At the PW91+SOC level, the (110) surface plane of body-centered cubic gold (6.9 Å film) (remark: doubtful) shows a density of states within about 0.2 eV of the Fermi energy of 0.317 states/eV per atom.